Calculated properties

crystal; system; method; remark; result
O interstitial in amorphous In-Ga-Zn-O (In:Ga:Zn = 3:1:1); at a site where it rests at charge 0 as a peroxide ion, with O bonded to Ga at 2.08 Å, In at 2.11 Å, and O bonded to In at 2.18 Å, In at 2.24 Å, In at 2.43 Å, Fermi level at the conduction band minimum, against ½O2; HISS; "a learned potential made the glass; not checked against measurements, and a related check on crystals missed; a single hole may be bound too weakly; one site in one model; a lower form of another sort isn't counted"; formation energy at charge -1 -0.18 eV
SiBrI surface species on a Mo5Si3(110) slab with silicon termination; -; RPBE//rev-vdW-DF2; the same calculation in rev-vdW-DF2 missed its lab check; formation energy referenced to gas-phase HBr, SiH4, HI and H2 -1.90 eV
interstitial F in amorphous Ga-Zn oxide (Ga:Zn = 1:5); at a site where it rests at charge -1 as a fluoride ion, with F bonded to Zn at 1.98 Å, Zn at 2.05 Å, Fermi level at the conduction band minimum, against ½F2; HSE06 (relaxed in HSE06); "a learned potential made the glass; not checked against measurements; one site in one model"; formation energy at charge -1 -3.62 eV
Ni(cyclo[C(CHCH3)CHCHCHCH]) adsorbed on Si-terminated NiSi2(111); -; optB88-vdW//rev-vdW-DF2; "the same calculation in rev-vdW-DF2 missed its lab check; a bond is so stretched that an adsorbate may be little more than its pieces"; ΔE_f (vs. Ni(s), CH4(g), H2(g)) 5.70 eV
CH2N* on Co(0001); -; optB88-vdW//rev-vdW-DF2; the same calculation in rev-vdW-DF2 missed its lab check; formation energy relative to CH4(g), NH3(g) and H2(g) 0.95 eV
Ta(HCl)(NH)Cl2* on the N-terminated ε-TaN(10-11) surface; -; rev-vdW-DF2; "this method missed its lab check; some starts fell apart, so it may be short-lived"; formation energy (reference phases: Ta(s), HCl(g), NH3(g), H2(g)) -5.94 eV
CFC(O)CCO* on Cu(111); -; r2SCAN+rVV10//rev-vdW-DF2; the same calculation in rev-vdW-DF2 missed its lab check; formation energy referenced to gas-phase H2O, CH4, HF and H2 9.30 eV
CCHCHC(O)CHC* on Rh(111); -; rev-vdW-DF2; this method missed its lab check; formation energy relative to CH4(g), H2O(g) and H2(g) 6.71 eV
H interstitial near the Si(001) interface with Si4O5N2; 0.5 Å into the Si from interface 2, bonded to 1 N at charge +1, bonded to 1 Si at charge -1, Fermi level at the VBM of Si, against H2 molecules; DFT-HSE06; "one site in one model; its depth differs with its charge; not checked against measurements"; formation energy of the defect with charge q = +1 -0.26 eV
CCHCHCC(C)O* on Ir(111); -; optB88-vdW//rev-vdW-DF2; the same calculation in rev-vdW-DF2 missed its lab check; formation energy relative to CH4(g), H2O(g) and H2(g) 7.08 eV
interstitial O in amorphous In-Ga oxide (In:Ga = 2:1); at a site where it rests at charge 0 as a peroxide ion, with O bonded to In at 2.10 Å, In at 2.12 Å, and O bonded to In at 2.27 Å, In at 2.33 Å, Fermi level at the conduction band minimum, against ½O2; HISS; "a learned potential made the glass; not checked against measurements, and a related check on crystals missed; a single hole may be bound too weakly; one site in one model"; formation energy at charge -1 0.51 eV
Cl on O's site in amorphous In-Ga-Zn oxide (In:Ga:Zn = 2:1:2); at an O site originally bonded to Ga at 1.80 Å, Zn at 1.96 Å, In at 2.10 Å, Fermi level at the conduction band minimum, against ½Cl2 and ½O2; DD-PBE0; "a learned potential made the glass; not checked against measurements; one site in one model"; "formation energy at charge +1 2.37 eV; formation energy at charge -1 5.56 eV"
substitutional nitrogen impurity (N_O) in amorphous In-Ga-Zn-O of composition In:Ga:Zn = 4:1:1; at an O site originally bonded to Ga at 1.82 Å, In at 2.11 Å, In at 2.17 Å, Fermi level at the conduction band minimum, against ½N2 and ½O2; HISS; "a learned potential made the glass; not checked against measurements, and a related check on crystals missed; a single hole may be bound too weakly; one site in one model"; formation energy at charge 0 4.93 eV
fluorine interstitial defect in a-Ga-Zn-O, Ga/Zn = 2/1; at a site where it rests at charge -1 as a fluoride ion, with F bonded to Zn at 1.97 Å, Zn at 2.03 Å, Zn at 2.48 Å, Fermi level at the conduction band minimum, against ½F2; HISS; "a learned potential made the glass; not checked against measurements; one site in one model"; formation energy at charge -1 -4.25 eV
Ga_Hf point defect close to the interface of amorphous HfO2 on amorphous InGaZn4O7; 6.1 Å into the amorphous HfO2 from interface 1, at a site bonded to 7 O, Fermi level at the VBM of amorphous InGaZn4O7, against α-Ga and hcp Hf; DFT-r2SCAN; "one site in one model; not checked against measurements"; "formation energy of the defect with charge q = 0 7.23 eV; formation energy of the defect with charge q = -1 7.65 eV"
CNH(ads) on CoAl(110) with Al/Co termination; -; RPBE//rev-vdW-DF2; the same calculation in rev-vdW-DF2 missed its lab check; formation energy relative to CH4(g), NH3(g) and H2(g) 2.01 eV
NCH2CH2N(ads) on NiAl(110) with Al/Ni termination; -; optB88-vdW//rev-vdW-DF2; the same calculation in rev-vdW-DF2 missed its lab check; formation energy relative to NH3(g), CH4(g) and H2(g) 1.63 eV
near-interface N vacancy in Si3N4/Si(001); 0.3 Å into the amorphous Si3N4 from interface 1, at a site bonded to 3 Si, Fermi level at the VBM of Si, against N2 molecules; DFT-r2SCAN; "one site in one model; the carrier is trapped on other atoms nearby; the defect moves or rebonds away from this site; not converged with the cell's size; not checked against measurements"; formation energy of the defect with charge q = 0 3.11 eV
O interstitial in amorphous In-Ga-Zn-O (In:Ga:Zn = 2:1:1); at a site where it rests at charge 0 as a peroxide ion, with O bonded to Ga at 2.05 Å, In at 2.49 Å, In at 2.60 Å, and O bonded to In at 2.15 Å, In at 2.21 Å, Fermi level at the conduction band minimum, against ½O2; HSE06 (relaxed in HSE06); "a learned potential made the glass; not checked against measurements, and a related check on crystals missed; one site in one model; includes a lasting rearrangement of the glass"; formation energy at charge 0 0.79 eV
Co(PF3)4 adsorbate on the Co/Si-terminated CoSi(100) slab with a pre-existing Si adlayer of 12.8 atoms nm⁻²; 1.56 nm² cell; r2SCAN+rVV10//rev-vdW-DF2; "the same calculation in rev-vdW-DF2 missed its lab check on clean surfaces; the slab's lower magnetic state isn't used"; formation energy (reference phases: Co(s), HF(g), PH3(g), H2(g)) -9.57 eV
interstitial N2 molecule in 10:1:1 amorphous In-Ga-Zn oxide (ratio In:Ga:Zn); at a site beside a void where it rests at charge 0 as an N2 molecule, with N bonded to Zn at 2.47 Å, and N bonded to In at 2.63 Å, Fermi level at the conduction band minimum, against N2 gas; DFT-HSE06; "a learned potential made the glass; not checked against measurements; without dispersion; one site in one model"; formation energy at charge 0 1.21 eV
atomic Al adsorbed on Mo(110); -; rev-vdW-DF2; this method missed its lab check; formation energy relative to the Al bulk phase -0.53 eV
an interstitial N2 molecule in amorphous InGaZnO4 of low density (5.53 g/cm³); at a site beside a void where it rests at charge 0 as an N2 molecule, with N bonded to no metal, and N bonded to no metal, Fermi level at the conduction band minimum, against N2 gas; DFT-r2SCAN; "a learned potential made the glass; not checked against measurements; without dispersion; one site in one model; includes a lasting rearrangement of the glass"; formation energy at charge 0 0.30 eV
interstitial O in amorphous In-Zn oxide (In:Zn = 5:1); at a site where it rests at charge 0 as a peroxide ion, with O bonded to In at 2.19 Å, In at 2.20 Å, In at 2.64 Å, and O bonded to In at 2.13 Å, In at 2.29 Å, Fermi level at the conduction band minimum, against ½O2; HISS; "a learned potential made the glass; not checked against measurements, and a related check on crystals missed; one site in one model; includes a lasting rearrangement of the glass"; formation energy at charge 0 0.56 eV
CH2OH adsorbate on a Sc/Si-terminated ScSi(010) slab (bulk axes c < a < b); -; RPBE//rev-vdW-DF2; the same calculation in rev-vdW-DF2 missed its lab check; formation energy relative to CH4(g), H2O(g) and H2(g) 1.20 eV
Ni(Me-amd) adsorbed on Ni/Si-terminated NiSi(111); Me-amd: N,N'-dimethylacetamidinate; r2SCAN+rVV10//rev-vdW-DF2; the same calculation in rev-vdW-DF2 missed its lab check; formation energy (reference phases: Ni(s), CH4(g), NH3(g), H2(g)) 2.32 eV
hydrogen interstitial defect in a-In-Zn-O, In/Zn = 2/1; mean over sites, Fermi level at the conduction band minimum, against ½H2; DFT-HSE06; "a learned potential made the glass; not checked against measurements"; formation energy at charge +1 -1.26 eV
ScCl adsorbed on Al/Sc-terminated Al3Sc(111) precovered with 12.1 N per nm²; 1.16 nm² cell; rev-vdW-DF2; "this method missed its lab check on clean surfaces; the surface itself rearranges; the layer has a lower arrangement that the search missed; may include a further rebuilding of the surface"; "ΔE_f (vs. Sc(s), HCl(g), H2(g)) -5.00 eV; ΔΔE_ads vs. clean surface (positive = weaker binding) -2.70 eV"
CCHCHCHCO* on Pt(111); -; RPBE//rev-vdW-DF2; the same calculation in rev-vdW-DF2 missed its lab check; formation energy relative to CH4(g), H2O(g) and H2(g) 7.43 eV
SiI2N(CH3)2 surface species on a NbSi2(10-12) slab with silicon termination; -; optB88-vdW//rev-vdW-DF2; "the same calculation in rev-vdW-DF2 missed its lab check; some starts fell apart, so it may be short-lived"; formation energy referenced to gas-phase CH4, NH3, SiH4, HI and H2 -1.82 eV
CCHCHCHC adsorbed on Ru(0001) precovered with 3.9 N per nm²; 1.02 nm² cell; optB88-vdW//rev-vdW-DF2; "the same calculation in rev-vdW-DF2 missed its lab check on clean surfaces; the layer rearranges into a higher form than its reference, and a lower one may exist; the search may have missed a lower arrangement of the layer"; "formation energy (reference species: CH4(g), H2(g)) 4.94 eV; ΔΔE_ads vs. clean surface (positive = weaker binding) 1.00 eV"
AlH(N(CH3)2) adsorbed on Al-terminated γ-TiAl(110); -; r2SCAN+rVV10//rev-vdW-DF2; "the same calculation in rev-vdW-DF2 missed its lab check; the slab's lower magnetic state isn't used"; formation energy (reference phases: Al(s), CH4(g), NH3(g), H2(g)) 0.35 eV